DFT results

When one arsenic atom incorporated on the cobalt sublattice of CoSi at 3.0 Å below the Co/Si-terminated (100) face is calculated with r²SCAN+rVV10 on rescaled rev-vdW-DF2 geometries (remark: the same calculation in rev-vdW-DF2 missed its lab check on pure metals; the slab may have a lower magnetic state; the clean slab may be magnetic; metastable, as a structure with a displaced host atom lies over 1 eV lower), the substitution energy of As for Co (As referenced to gas-phase AsH3 minus 3/2 H2, Co to ferromagnetic bulk Co) is 3.18 eV.
When the gas-phase DEA reaction CFBr2I + e⁻ → CBr2I⁻ + F is calculated with CCSD(T)//ωB97X-D3(BJ) (remark: not checked against measurements), the thermodynamic threshold (T = 0 K) is 1.91 eV.